DFT results

Q: What does r²SCAN+rVV10 give for the ligand transfer F* + NbCl5 → Cl* + NbFCl4, which hands Cl to a top Ga atom (originally bonded to 3 F and 2 O) on fluorine-passivated β-Ga$_{2}$O$_{3}$(010) with 11.6 fluorine atoms per nm² (periodic surface cell, 1.37 nm² in area) (remark: not checked against measurements; the ligand ends on another atom; the surface is metastable, as it has a lower form)?
A: The reaction energy at infinite separation of both reactants and products is -0.57 eV and the desorption energy of the volatile product is 1.02 eV.

Q: What does CCSD(T)//ωB97X-D3(BJ) give for the gas-phase dissociative ionization e⁻ + VH2 → VH + H⁺ + 2 e⁻ (remark: not checked against measurements)?
A: The thermodynamic threshold energy at 0 K is 16.15 eV.

Q: What does r²SCAN+rVV10//rev-vdW-DF2 give for atomic carbon overlayer on the iridium (211) surface (slab area 1.09 × 10⁻¹⁴ cm² per cell)?
A: The average formation energy per adsorbate at a coverage of 0.9 nm⁻², relative to gas-phase CH$_{4}$ and H$_{2}$ is 1.28 eV, the average formation energy per adsorbate at a coverage of 3.7 nm⁻², relative to gas-phase CH$_{4}$ and H$_{2}$ is 1.47 eV and the average formation energy per adsorbate at a coverage of 5.5 nm⁻², relative to gas-phase CH$_{4}$ and H$_{2}$ is 1.65 eV.

Task: estimate the harmonic transition-state theory on RPBE//rev-vdW-DF2 result for the reaction HCOOH* → HCO* + OH* on W(110).
Answer: log10 of the forward rate constant in s⁻¹ at 200 °C 11.5, log10 of the forward rate constant in s⁻¹ at 300 °C 11.9, log10 of the forward rate constant in s⁻¹ at 400 °C 12.1, 300 °C reverse rate constant per site at unit coverages, log10(k/s⁻¹) -1.2 and common logarithm of the reaction probability per molecule striking the surface from the gas at 300 °C -0.1